Simulation summary

Q: What does LAK on r²SCAN geometries give for an H that isn't a hydroxyl's at an O vacancy holding one H (charge 0; with one electron trapped on metals) in InGaZnO$_{4}$ (amorphous, low density, 5.53 g/cm³) (remark: not checked against measurements; a learned potential made the glass; such forms are almost never the stable ones; some sites may ionize in a larger cell)?
A: The isotropic ¹H hyperfine coupling (mean over the 3 sites where it's bonded to 1 In and 1 Zn) is 89 MHz.

Q: What does HSE06 give for Au$_{5}$K$_{3}$Tl in Imma (r2SCAN structure, axes a < c < b)?
A: The ρλ along the a axis at constant λ is 31.2 ×10⁻¹⁶ Ω m², the (ρ₀λ)_b, constant mean free path is 54.5 ×10⁻¹⁶ Ω m², the ρ₀λ product along c (constant mean free path approximation) is 43.9 ×10⁻¹⁶ Ω m² and the resistivity scaling figure of merit ρλ (constant-λ approximation, from orientation-averaged σ) is 41.0 ×10⁻¹⁶ Ω m².

Q: What does HSE06-D3(BJ)//r²SCAN+rVV10 give for a neutral As atom on Si's site in unpassivated, adsorbate-free Si(001) surface, 2×1 (2.36 nm² cell) (remark: r2SCAN+rVV10 missed its lab check; its electronic state is in doubt)?
A: The segregation energy to the first (top) atomic layer from the 9th (negative = energetically favored) is -1.31 eV, the E(layer 2) − E(layer 9) is -0.36 eV, the E(layer 3, between dimer rows) − E(layer 9) is -0.08 eV, the segregation energy to the 3rd atomic layer from the 9th, under a dimer row (negative = energetically favored) is -0.34 eV, the ΔE$_{seg}$ (L9 → L4, trough site between dimer rows), <0 favourable is -0.13 eV and the layer-9-to-layer-4 segregation energy, beneath-dimer-row position, negative values favour segregation is -0.44 eV.

Task: estimate the RPBE on rescaled r²SCAN geometries (VASP) result for Ge substituting for Ru at an intrinsic stacking fault (ISF) on (111) in Ru in Fm$\bar{3}$m (relative to its site in the bulk) (remark: not checked against measurements; the reference site may not be converged).
Answer: site energy at 1.1 Å from the fault center (hexagonal stacking) 0.421 eV, segregation energy in a cubic-stacked layer 3.2 Å from the fault centre 0.138 eV and segregation energy in a cubic-stacked layer 5.4 Å from the fault centre -0.051 eV

Task: estimate the transition-state theory on ωB97M-V//r²SCAN+rVV10 result for the reaction Si3H8(g) + H* → SiH3* + Si2H6(g) (exchange with a surface group; the molecule's Si atom gives one of its own H atoms to the leaving group, and takes the surface's) at a surface Si atom on H-terminated Si(001)-(2×1) (2.36 nm² cell) (remark: not checked against measurements).
Answer: base-10 logarithm of the per-site rate (s⁻¹, per free site) of barrier crossing from the gas at 1 Torr and 400 °C -9.1, base-10 logarithm of the per-site rate (s⁻¹, per free site) of barrier crossing from the gas at 1 Torr and 600 °C -6.7, base-10 logarithm of the per-site rate (s⁻¹, per free site) of barrier crossing from the gas at 1 Torr and 800 °C -5.2, base-10 logarithm of the per-site rate (s⁻¹, per free site) of barrier crossing from the gas at 1 Torr and 1000 °C -4.1, log10 of the rate coefficient in s⁻¹ for crossing the barrier out of the adsorbed state at 400 °C -1.3 and log10 of the rate coefficient in s⁻¹ for crossing the barrier out of the adsorbed state at 600 °C 1.9

Q: What does r²SCAN+rVV10 on rescaled rev-vdW-DF2 geometries give for subsurface H interstitial in Mo(110) (1.8 H atoms/nm², most stable site up to 2.15 Å deep) (remark: the same calculation in rev-vdW-DF2 missed its lab check on pure metals)?
A: The dissolution energy of hydrogen (reference: 0.5 H$_{2}$ gas, negative means exothermic) is 0.69 eV and the ΔE relative to on-surface H is 1.50 eV.

Task: estimate the r²SCAN+rVV10 result for wurtzite AlN with Zn on 8.33% of the cation sites and Si on 8.33% of the cation sites ((0001) film at -1% biaxial strain, one quasi-random Al40Zn4Si4N48 cell, uniform polarization reversal through the layered hexagonal structure).
Answer: volume per cation site (TS) 18.54 Å^3, lattice parameter ratio c/a of the transition-state structure 1.480 and calculated electronic band gap (at the transition state) 3.77 eV

Task: estimate the PBEsol ΔSCF on r²SCAN+rVV10 geometries result for a C atom (in CHF2; bonded to H and 2 F, and to Si of the surface) of reacted CF2 (turned into CHF2 (with H from the slab, on Si)) on 4H-SiC(0001), with one H on each top Si atom (coverage 1.02 per nm²) (remark: not checked against measurements; other products may be lower).
Answer: C 1s core-level shift with respect to C bound to 2 F atoms in gaseous CF$_{2}$ -4.76 eV

Q: What does optB88-vdW//r²SCAN+rVV10 give for the reaction O-[C3H9Si]* + Ru(EtCp)2 → O-Ru(EtCp)* + [C3H9Si]EtCp (Ru(EtCp)2 = bis(ethylcyclopentadienyl)ruthenium) at a full inhibitor layer of (dimethylamino)trimethylsilane (bound by SiMe3(NMe2) + H* → SiC3H9* + C2H7N; 3.0 per nm²) on hydroxylated m-ZrO$_{2}$($\bar{1}$11) surface (4.5 bridging OH/nm²) (1.33 nm² cell) (remark: not checked against measurements; from a constrained structure, not a true saddle)?
A: The ΔE$_{TS}$ (vs. separated reactants) is 5.41 eV and the barrier height measured from the adsorbed state is 6.17 eV.

Task: estimate the r²SCAN+rVV10 result for Si(nPr)(OMe)3 adsorbed on TiN(111), with a full layer of O in the places of the next N (coverage 0.68 per nm², intact) (remark: not checked against measurements; an idealized termination; a bond of the surface opens).
Answer: binding energy to the surface (negative if bound) -1.62 eV

Task: estimate the r²SCAN+rVV10 result for the reaction GeH4(g) → GeH3* + H* (dissociative adsorption) at the two atoms of one dimer (bare Si and bare Si) on clean Si(001)-(2×1) with one P substituted at the closest like top-layer site that is not bonded to the reaction site (2.36 nm² cell) (remark: not checked against measurements).
Answer: adsorption energy before reaction (negative if bound) -0.40 eV and reaction energy with the separated reactants as the zero of energy, to the product -2.45 eV

Task: estimate the scalar-relativistic LDA result for an isolated pair of neutral Fe and I atoms (lowest electronic state found, head-on collision, by centre-of-mass energy) (remark: not checked against measurements).
Answer: apsis of the collision at 1000 eV 0.619 Å and apsis of the collision at 3000 eV 0.4451 Å

Q: What does r2SCAN give for a single F-for-O substitution in an amorphous oxide with cation composition In:Ga:Zn = 1:2:1 (at an O site originally bonded to Ga at 1.95 Å, Ga at 1.98 Å, Zn at 2.03 Å, In at 2.16 Å, Fermi level at the conduction band minimum, against ½F2 and ½O2) (remark: a learned potential made the glass; not checked against measurements; one site in one model; includes a lasting rearrangement of the glass)?
A: The energy of formation for charge state +1 is -1.07 eV.

Q: What does r²SCAN+rVV10 give for Hf$_{0.5}$Zr$_{0.5}$O$_{2}$:Be (Pca2₁, 3.12% cation-site substitution, 1.56% of O sites vacant for charge balance) ((001) film at 0% biaxial strain, one quasi-random Zr16Hf15BeO63 cell)?
A: The effective coordination number (ECN) of O is 3.2 and the mean interatomic distance from O to its bonded neighbors is 2.105 Å.

Task: estimate the PBE0-D3(BJ)/SMD//B3LYP-D4 result for the aqueous-phase hydrolysis of the Ta-O linkage by water in the TaO(OH)$_{2}$-OTaO(OH)$_{2}$ cluster representing Ta$_{2}$O$_{5}$ (3 further explicit waters, in pure water, hydrolysis) (remark: this method missed its lab check; the metal has fewer neighbors than in many solids, so may react far more easily than its film; the metal may hold too few waters; ωB97M-V's barriers on metals are below measured ones; forms with a further bridge, which can be much lower, were left out).
Answer: overall free-energy barrier ΔG‡ (25 °C, largest climb from the reactants or any earlier minimum) 57.0 kJ mol⁻¹ and log10 of the Eyring rate constant per bond (s⁻¹) in pure water at 25 °C 2.8

Q: What does r2SCAN give for an In atom (bonded to 6 O; 3.87 Å from the defect) (the higher in coupling of 2 such) at an O vacancy holding two H (charge 0; as two H on metals; the missing O was bonded to 2 In and 2 Zn; nearest metals Zn at 2.0 Å, In at 2.1 Å, In at 2.2 Å, Zn at 2.5 Å and Zn at 3.4 Å) in amorphous In-Ga-Zn oxide (In:Ga:Zn = 2:1:1) (remark: such values missed their lab check, which had only other elements; a learned potential made the glass)?
A: The ¹¹⁵In quadrupolar coupling constant C_Q is 237 MHz and the η$_{Q}$ is 0.78.

Q: What does LAK on r²SCAN geometries give for an O atom (bonded to 1 Ga and 3 Zn; 3.68 Å from the defect) at an O vacancy (charge +2; the missing O was bonded to 1 Ga and 3 Zn; nearest metals Ga at 2.1 Å, Zn at 2.2 Å, Zn at 2.2 Å, Zn at 2.2 Å and Ga at 3.0 Å) in amorphous Ga-Zn mixed oxide with a molar Ga-to-Zn ratio of 1:1 (remark: such values missed their lab check; a learned potential made the glass; includes a lasting rearrangement of the glass)?
A: The ¹⁷O quadrupole coupling C_Q (eQV_zz/h) is 1.64 MHz.

Q: What does r²SCAN+rVV10//rev-vdW-DF2 give for CH$_{3}$C(O)CHCHCHCH on the (211) surface of rhodium (remark: the same calculation in rev-vdW-DF2 missed its lab check; the slab's lower magnetic state isn't used)?
A: The formation energy E$_{f}$ with respect to gaseous CH$_{4}$, H$_{2}$O and H$_{2}$ is 4.98 eV.

Task: estimate the RPBE + dilute-defect thermodynamics result for Al on the Zr site in Al$_{3}$Zr$_{4}$ in P6/mmm (site of multiplicity 2 and symmetry -6m2) (remark: not checked against measurements).
Answer: Arrhenius formation energy at 300 °C at exact stoichiometry 1.41 eV, Arrhenius formation energy at 300 °C in Al-rich material (0.2 at.% excess Al) -0.01 eV and Arrhenius formation energy at 300 °C in Zr-rich material (0.2 at.% excess Zr) 2.83 eV

Task: estimate the r²SCAN on r²SCAN+rVV10 geometries result for the reaction Al-O + NH3 → Al-NH2 + H-O of one molecule with one Al-O bond in Al$_{2}$O$_{3}$ in non-crystalline form (at one 1.91 Å bond picked as typical, with the attacked Al bonded to 5 O, and the leaving O to 4 Al at angles of 91°, 92° and 156° to the bond) (remark: the same calculation in r2SCAN+rVV10 missed its lab check on reaction energies; a learned potential made the glass; other bonds change too; the search is unsure in glasses with a metal; the attacked bond doesn't fully break).
Answer: energy of reaction from the separated gas molecule and glass, negative when energetically favored 2.51 eV

Q: What does HSE06 give for a pair made of a Zn vacancy defect and Zn-site Cu in wurtzite OZn (charge +1, spin 2, about C1 symmetry, nucleus: Zn with 4 O at 1.94 to 2.01 Å, 4.55 Å from the atom with the most spin) (remark: the ground state is unsure; sensitive to the k-mesh)?
A: The ⁶⁷Zn quadrupolar coupling constant C$_{Q}$ is 17.2 MHz, the quadrupolar asymmetry parameter η$_{Q}$ is 0.33, the spin density integrated over the atom's Voronoi cell is 0.006 electrons, the N$_{s}$↑ − N$_{s}$↓ in the atom's PAW sphere is -0.005 electrons, the N$_{p}$↑ − N$_{p}$↓ in the atom's PAW sphere is -0.006 electrons and the integrated d spin density inside the atomic PAW sphere is 0.017 electrons.

Task: estimate the scalar-relativistic r²SCAN result for a free pair of neutral helium and scandium atoms (lowest electronic state found, relative to the separate atoms) (remark: not checked against measurements).
Answer: pair potential V(r) at r = 2 Å 0.499 eV, pair potential V(r) at r = 2.2 Å 0.361 eV, pair potential V(r) at r = 2.4 Å 0.272 eV, pair potential V(r) at r = 2.6 Å 0.205 eV, pair potential V(r) at r = 2.8 Å 0.151 eV and pair potential V(r) at r = 3 Å 0.109 eV

Task: estimate the optB88-vdW on rev-vdW-DF2 geometries result for an ordered monolayer of the thiol C6H6S (R-SH → RS* + H*, R = phenyl, H* on a surface anion) on pristine m-HfO$_{2}$($\bar{1}$11) (remark: not checked against measurements; a small difference, which magnifies errors; at one density or more, protons moved, so the layer isn't quite the equation's product).
Answer: grafting energy per additional molecule between grafting densities of 2.29 and 4.58 nm⁻² (negative = favourable) -0.9 eV

Task: estimate the RPBE//rev-vdW-DF2 result for *SiClI$_{2}$ → *SiClI + *I on NiSi$_{2}$(111) (Si-terminated).
Answer: forward activation barrier from the adsorbed reactant 0.57 eV

Q: What does r²SCAN with HSE06 band edges give for Si-site Sb in beta-N$_{4}$Si$_{3}$ (remark: an unsure finite-size correction; a charge may not be stable; the host's gap may be too narrow; this method missed its lab check)?
A: The (-3/-2) CTL above the VBM is 5.22 eV and the (-3/-2) CTL below the CBM is 0.55 eV.

Task: estimate the r²SCAN+rVV10 result for a Zr atom (in C7H11NZr; bonded to N and 5 C, and to 2 O of the surface) of the adsorbed product of the step O-H* + O-Zr(C5H5)(NMe2)2* → (O)2Zr(C5H5)(NMe2)* + HNMe2 (earlier: ZrCp(NMe2)3 binds at O-H and loses NMe2 as HNMe2) on a-SiO$_{2}$ (4.1 OH/nm²) (coverage 0.69 per nm²) (remark: one small patch, and a learned potential made the glass; the surface is metastable, as it has a lower form; the product may have lower forms).
Answer: r(Zr-N) 2.09 Å, d$_{min}$(Zr–C) 2.50 Å, longest Zr-C bond distance 2.54 Å, shortest Zr(adsorbate)–O(surface) bond length 1.98 Å, Zr-O bond length to surface (max) 2.04 Å and height above the topmost non-hydrogen atom of the adsorbate-free surface 0.9 Å

Q: What does r²SCAN+SOC give for α-Ga (r2SCAN structure, axes a < c < b)?
A: The average Fermi velocity is 12.6 ×10⁵ m/s.

Task: estimate the r2SCAN result for a Ga atom (bonded to 5 O at 1.80 to 2.17 Å) in amorphous In-Ga mixed oxide with a molar In-to-Ga ratio of 1:2 (defect-free, quenched sample 1) (remark: such values missed their lab check; a learned potential made the glass).
Answer: ⁷¹Ga C_Q -27.7 MHz and η$_{Q}$ 0.45

Task: estimate the PBE0-D3(BJ)//ωB97X-D3(BJ) result for the electron-impact fragmentation of HNO$_{3}$ gas into the cation HONO⁺ and the atomic anion O⁻ (parent molecule: nitric acid) (remark: not checked against measurements).
Answer: thermochemical reaction threshold ΔE(0 K) 12.63 eV

Task: estimate the TASK on r²SCAN+rVV10 geometries result for tetragonal-phase (P4mm) PbZr$_{0.5}$Ti$_{0.5}$O$_{3}$(001) with NbO$_{2}$-terminated SrNbO$_{3}$(001) top and bottom contacts shorted together (17 cation planes thick, ending in PbO, ordered alloy, cubic perovskite SrNbO3 strained to fit the film, abrupt single-domain model) (remark: the same calculation in HSE06 missed its lab check; sensitive to spin; carriers spilled into the film in r2SCAN+rVV10, so barriers and fields reflect a pinned band edge, not the interface).
Answer: electron SBH at the interface on the tail side of the polarization vector 0.18 eV, electron barrier height for polarization directed toward the interface -0.43 eV, Φ$_{p}$ (P pointing away from the interface) 3.23 eV and Φ$_{p}$ (P pointing toward the interface) 3.84 eV

Task: estimate the r²SCAN-D4/SMD//B3LYP-D4 result for the H$_{2}$O + SiH(SiH$_{3}$)$_{3}$ reaction yielding SiH(OH)(SiH$_{3}$)$_{2}$ + SiH$_{4}$ in water (undissociated molecules at 1 mol/L in pure water, no explicit solvent) (remark: checked against only a few measurements).
Answer: reaction free energy at 25 °C -52.9 kJ mol⁻¹

Task: estimate the LDA result for wurtzite-type AlN with boron substituted on 8.33% and lanthanum on 8.33% of the cation sites (stress-free, one quasi-random Al40B4La4N48 cell).
Answer: longitudinal acoustic velocity along c (open circuit) 9.53 km s⁻¹